First-principles data

Formula & System & Method & Remark & Result \\
\hline
4H-carborundum & (S_C + Ga_Si) complex, 4H stacking, defect charge +1, Si site with 4×C at 1.89 to 1.90 Å plus C site with 4×Si at 1.89 Å & DFT-r2SCAN & - & average Bader charge of 3 C atoms 2.4 Å from the defect center -2.52 e; average Bader charge of 2 Si atoms 2.7 Å from the defect center 2.76 e; Bader partial charge q on one silicon atom lying 2.8 Å from the defect center 2.77 e; average Bader charge of 4 C atoms 3.3 Å from the defect center -2.76 e; average Bader charge of 2 Si atoms 3.6 Å from the defect center 2.79 e; average Bader charge of 2 Si atoms 3.8 Å from the defect center 2.77 e \\
hydroxyl-terminated α-Al2O3(0001) at a bridging OH coverage of 15.3 nm⁻² & C atom (in a molecule with no bond to the surface; bonded to 3 H and C; one of 2 alike) of intact adsorbed Hf(MeCp)2Me(OMe), coverage = 0.73/nm2 & r²SCAN on r²SCAN+rVV10 geometries & - & Bader effective charge of carbon in the ground state 0.03 e; Bader atomic charge q(C) in the core-hole final state, hole charge counted -1.12 e; ΔN_Bader of the adsorbate (core-hole state minus ground state, overestimates charge transfer) 0.05; range of initial-state C 1s core-level shifts among like atoms (max − min) 0.22 eV \\
amorphous SiO2 surface with OH at an areal density of 4.1 nm⁻² & C atom (in C2H5OSi; bonded to 3 H and C) of the adsorbed product of the step O-H* + (O)2Si(OEt)2* → (O)3Si(OEt)* + EtOH (earlier: Si(OEt)4 binds at O-H and loses OEt as EtOH, then the grafted group loses OEt as EtOH to another O-H), coverage = 0.69/nm2 & r²SCAN on r²SCAN+rVV10 geometries & one small patch, and a learned potential made the glass; the surface is metastable, as it has a lower form; the product may have lower forms & Bader effective charge of carbon in the ground state -0.01 e; Bader atomic charge q(C) in the core-hole final state, hole charge counted -1.08 e; ΔN_Bader of the adsorbate (core-hole state minus ground state, overestimates charge transfer) 0.07 \\
pristine GaN(10-10) & C atom (bonded to O and 2 C, and to N of the surface) of intact adsorbed hexafluoroacetylacetone (enol), coverage = 1.01/nm2 & r²SCAN on r²SCAN+rVV10 geometries & at best metastable, as a reacted form is lower & Bader effective charge of carbon in the ground state 0.98 e; Bader atomic charge q(C) in the core-hole final state, hole charge counted -0.09 e; ΔN_Bader of the adsorbate (core-hole state minus ground state, overestimates charge transfer) 0.63 \\
pristine AlN(10-10) & C atom (in C4H10Al; bonded to 2 H, C and Al) of reacted AlEt3 (split into C4H10Al (on Al and N) and C2H5 (on Al)), coverage = 1.08/nm2 & r²SCAN on r²SCAN+rVV10 geometries & other products may be lower & Bader effective charge of carbon in the ground state -0.59 e; Bader atomic charge q(C) in the core-hole final state, hole charge counted -1.29 e; ΔN_Bader of the adsorbate (core-hole state minus ground state, overestimates charge transfer) 0.17 \\
(0001) surface of ruthenium with every fcc hollow occupied by one hydrogen atom & C atom (in a molecule with no bond to the surface; bonded to 3 H and Si; one of 3 alike) of intact adsorbed SiMe3(NEt2), coverage = 0.99/nm2 & r²SCAN on r²SCAN+rVV10 geometries & at best metastable, as a reacted form is lower & Bader effective charge of carbon in the ground state -0.74 e; range of initial-state C 1s core-level shifts among like atoms (max − min) 0.11 eV \\
OH-terminated m-HfO2(001) (7.6 bridging OH nm⁻²) & C atom (in C7H12HfNO; bonded to H, 2 C and Hf; one of 5 alike) of the adsorbed product of the step O-Hf(C5H5)(NMe2)2* + H2O → O-Hf(C5H5)(NMe2)(OH)* + HNMe2 (earlier: HfCp(NMe2)3 binds at O-H and loses NMe2 as HNMe2), coverage = 0.95/nm2 & r²SCAN on r²SCAN+rVV10 geometries & the product may have lower forms & Bader effective charge of carbon in the ground state -0.17 e; Bader atomic charge q(C) in the core-hole final state, hole charge counted -1.27 e; ΔN_Bader of the adsorbate (core-hole state minus ground state, overestimates charge transfer) 0.18; range of initial-state C 1s core-level shifts among like atoms (max − min) 0.09 eV \\